Crystal & System & Method & Remark & Result \\
\hline
polycrystalline fcc Au BEOL interconnect line with a 0.5 nm non-conducting liner & 2:1 depth:width trench, 295 K, diffuse surface scattering, grain length = wire width & PBEsol + a Boltzmann-Landauer line model & not checked against measurements; some of the line model's inputs missed their lab checks; the grain boundaries' resistance may not be converged; the grain boundaries' resistance may depend on the cell & resistance per unit length for a 8 nm wide trench 1320 Ω/μm; resistance per unit length for a 10 nm wide trench 669 Ω/μm; resistance per unit length for a 15 nm wide trench 204 Ω/μm; resistance per unit length for a 20 nm wide trench 91.0 Ω/μm; resistance per unit length for a 50 nm wide trench 8.29 Ω/μm \\
a polycrystalline fcc Ag interconnect line with a 1 nm nonconducting liner & trench twice as deep as wide, 295 K, diffuse walls, grain length a third of the conductor's width & r2SCAN + a Boltzmann-Landauer line model & not checked against measurements; some of the line model's inputs missed their lab checks; the grain boundaries' resistance may not be converged; the grain boundaries' resistance may depend on the cell & resistance per unit length for a 12 nm wide trench 560 Ω/μm \\